HSE06 predicts that orthorhombic Mg3SSeTe(100) in No. 44 (film thickness 4.3 Å) (remark: doubtful: the cells may differ in a second way, such as a distortion that only some of them made, so their differences needn't come from the stated change) has a calculated smallest direct gap of 3.317 eV.